Q: What does BEEF-vdW give for Ti2Co2Ni2GaAl (P-4m2)?
A: The density of states within about 0.4 eV of the Fermi level is 0.871 states/eV per atom, the spin polarisation near the Fermi level is -5.82 % and the largest spin moment on one atom is 0.460 μB.

Task: estimate the r2SCAN+D3(BJ) result for neutral Ti on the Nb site (Ti_Nb) in triclinic Nb2Ti2C3 (P-1) (28-atom host supercell, chemical potentials taken from the elemental phases).
Answer: defect formation energy -0.43 eV